Q: What does HSE give for Ga2Al5As5P2 [R3m] (remark: doubtful: it includes the strain energy of another functional's geometry)?
A: The enthalpy of formation is -0.59 eV per atom.

Task: estimate the GGA-PBEsol result for Mo<sub>2</sub>CuYO<sub>8</sub> [P-1, triclinic].
Answer: enthalpy of formation -2.17 eV per atom

Task: estimate the CHGNet 0.3.0 (machine-learned potential) result for CdLiCl<sub>3</sub> [Pm-3m, cubic].
Answer: volume 28.7 Å³/atom

Q: What does WC give for Sr2Cd2SiGe [P4mm] (on the lattice of Sr2Mg2SiGe)?
A: The calculated bandgap is 0.00 eV.

Task: estimate the r²SCAN result for Ru4Al7In5 [Cm].
Answer: maximum zone-centre phonon frequency ω<sub>max</sub> of the modelled cell 385.4 cm^-1 and E<sub>mix</sub> (ref. RuIn<sub>3</sub> and RuAl<sub>3</sub>, both P42/mnm) 44.21 meV atom⁻¹

Q: What does GGA-PBEsol give for Zn<sub>6</sub>IrCa<sub>2</sub> [P-3m1, trigonal] (remark: without LO-TO splitting)?
A: The maximum zone-center phonon frequency (no LO-TO splitting) is 228 cm^-1.

Task: estimate the HSE result for GaRu<sub>2</sub>V [Fm-3m, cubic].
Answer: average DOS within approximately ±0.2 eV of the Fermi level 0.021 states/eV per atom

Q: What does GGA-PBEsol give for Cu<sub>2</sub>Ni<sub>3</sub>W [P4/mmm, tetragonal]?
A: The calculated bandgap is 0.00 eV.

Q: What does PET-OMat-S (machine-learned potential) give for Ta2NbV3C3 [P3m1] (remark: without LO-TO splitting)?
A: The maximum zone-center phonon frequency (no LO-TO splitting) is 624 cm^-1.

Task: estimate the vdW-DF3-opt1 result for RhLiAg<sub>2</sub>H<sub>6</sub> [Fm-3m, cubic].
Answer: bulk modulus 77 GPa

Q: What does HSE give for TaSi [P-6m2, hexagonal] (lattice parameters set to TaAs values)?
A: The calculated bandgap is 0.00 eV.

Q: What does HSE give for SnHf<sub>4</sub>C<sub>2</sub>As [P-6m2, hexagonal]?
A: The calculated bandgap is 0.00 eV.